HSE06 hybrid DFT gives interstitial H near the interface of GeO2 on Ge(001) (0.3 Å into the amorphous GeO2 from interface 2, bonded to 1 O at charge +1, bonded to 1 Ge at charge -1) (remark: one site in one model; its rebonding leaves an atom further out short of a bond; this method missed its lab check) an isotropic Ge-73 hyperfine coupling of the atom with the most spin (charge state 0) of -159.7 MHz.
HSE06 hybrid DFT predicts that V_Ge near the Al$_{2}$O$_{3}$/Ge(001) interface (site coordinated to 4 Ge in the Ge layer, 3.3 Å below its upper (001) interface with Al$_{2}$O$_{3}$ (interface 1)) (remark: one site in one model; the defect moves or rebonds away from this site; its rebonding leaves an atom further out short of a bond; a charge may be bound only by the small cell; this method missed its lab check) has an isotropic Ge-73 hyperfine coupling of the atom with the most spin (charge state -1) of -272.8 MHz.